In2Ga4O9 (P-3c1), neutral Ga vacancy, Ga-rich by r2SCAN -> E_f 9.3 eV
aluminum ruthenium oxide (Al2RuO6) (P42/mnm), neutral v(O) center, O-rich by r2SCAN -> E_f 1.7 eV
Cd4BeSe5 (I-4), neutral Se vacancy, Se-rich by HSE06 -> E_f 2.9 eV
barium tungsten nitride (Ba2W2N5) (C2/m), neutral v(W) center, W-rich by r2SCAN -> E_f 3.9 eV
strontium tin selenide (Sr2SnSe4) (Ama2), neutral v(Se) center, Se-rich by r2SCAN -> E_f 1.6 eV
gadolinium bismuth oxide (Gd3BiO3) (C2/m), neutral v(O) center, O-rich by r2SCAN -> E_f 6.5 eV
barium bismuth oxide (BaBi2O6) (P-31m), neutral v(Bi) center, Bi-rich by r2SCAN -> E_f 6.9 eV
cubic BaO3Sn (Pm-3m), neutral v(Sn) center, Sn-rich by r2SCAN -> E_f 10.5 eV
ilmenite O3SnZn, neutral v(Zn) center, Zn-rich by r2SCAN -> E_f 7.1 eV
ordered AgAlTe1.5Se0.5 (C2), neutral v(Ag) center, Ag-rich by r2SCAN+rVV10 -> E_f 0.6 eV
bismuth indium telluride (BiInTe) (Pnma), neutral v(Te) center, Te-rich by r2SCAN+rVV10 -> E_f 2.1 eV
ordered Mg0.75Zn0.25S (P-43m), neutral v(S) center, S-rich by r2SCAN -> E_f 4.5 eV
rubidium cadmium tin telluride (Rb2CdSnTe4) (I-42m), neutral v(Sn) center, Sn-rich by r2SCAN+rVV10 -> E_f 2.6 eV
tantalum niobium carbide (TaNb4C4) (I4/m), neutral v(C) center, C-rich by r2SCAN -> E_f 1.4 eV
AlB2BiO6 (C2), neutral v(O) center, O-rich by r2SCAN -> E_f 4.9 eV
Fe13Si2 (P-1), neutral Fe vacancy, Fe-rich by r2SCAN -> E_f 1.6 eV
Pr3AsBr3 (I4132), neutral Br vacancy, Br-rich by r2SCAN+rVV10 -> E_f 4.1 eV
La5Mn5O16 (P1), neutral O vacancy, O-rich by r2SCAN -> E_f 3.1 eV
calcium gallium oxide (Ca3Ga2O6) (I4/mmm), neutral v(Ga) center, Ga-rich by r2SCAN -> E_f 6.8 eV
thortveitite (O7Sc2Si2) (C2/m), neutral v(O) center, O-rich by HSE06 -> E_f 5.4 eV
SrAuIn intermetallic (Pnma), neutral v(Au) center, Au-rich by r2SCAN -> E_f 1.7 eV
BaIrO2 (Cmcm), neutral O vacancy, O-rich by r2SCAN -> E_f 3.8 eV
wurtzite-derived MoN4Zn3, neutral v(Zn) center, Zn-rich by r2SCAN -> E_f 4.8 eV
MgPd2Au intermetallic (Fm-3m), neutral v(Pd) center, Pd-rich by r2SCAN -> E_f 0.8 eV